Computed values

As4Ga8P3Sb (Pm, #6) by GFN1-xTB (tight binding) => B0 61 GPa
FeGe3Mn4 (P4/mmm, #123) by HSEsol (remark: doubtful) => V/N 15.6 Å3/atom
CdMgSe2 (P4/mmm, #123) by HSE06 => formation energy -0.99 eV/atom
AgHSe (Aem2, #39), (100) in-plane biaxial strain of +2% by HSE06+D3(BJ) (remark: doubtful: it relaxed to a cell whose proportions differ from the given one's by over 8%) => frequency of the lowest Γ-point optical mode (negative values denote imaginary frequencies) 43.07 cm-1
N6Ru3Ta2V (P-6m2, #187) by PET-OMat-S (machine-learned potential) => V/N 10.4 Å3/atom
Bi2NaO6Sc (R3, #146), (0001) in-plane biaxial strain of +3%, no out-of-plane cell relaxation by r2SCAN+D3(BJ) (remark: without LO-TO splitting) => highest phonon wavenumber at q = 0 (without LO–TO splitting) 531 cm-1
AlMgSr2 (R3m, #160) by r²SCAN => V/N 39.8 Å3/atom
HfRu2Si (Fm-3m) by LAK => V/N 14.9 Å3/atom
AuCu3-type YTl3 (Pm-3m) by vdW-DF3-opt2 => density of electronic states g(E) within roughly 0.2 eV on either side of the Fermi level 0.530 states/eV per atom, ⟨vF⟩ 6.613 10⁵ m/s
TaIr (P4/mmm) by PBEsol => formation energy -0.59 eV/atom
GeN8Si5 (F-43m, #216) by HSE06 => computed direct band gap 4.939 eV
MoO3 (P6_3, #173), (10-10) in-plane biaxial strain of -1.2% by PBEsol => frequency of the lowest Γ-point optical mode (negative values denote imaginary frequencies) 155.9 cm-1, mean electronic dielectric constant ε∞ 6.746, isotropically averaged refractive index n(λ → ∞) 2.597; vs lab value: unstrained MoO3 (Pnma): electronic permittivity 5.31, refractive index 2.3